Simulation summary

When Cs2Os2O3(PO4)2 (space group R32) is calculated with HSE06, the largest atomic moment is 1.06 μB and the magnetisation is 0.00 T.
We ran r²SCAN on MoMnC (space group Pna21) and found that its largest atomic moment is 2.79 μB, its magnetisation is 0.00 T, its size of the spin polarisation at Fermi level is 0.00 % and its lead of parallel spins over the best other order is -14 meV per magnetic atom.
We ran r²SCAN on monoclinic YNbF₆ (space group C2/m, monoclinic) and found that its largest atomic moment is 0.97 μB and its magnetisation is 0.19 T.
When monoclinic YAu₂O₄ (space group C2/c, monoclinic) is calculated with r²SCAN, the largest atomic moment is 0.44 μB, the magnetisation is 0.00 T and the lead of parallel spins over the best other order is -11 meV per magnetic atom.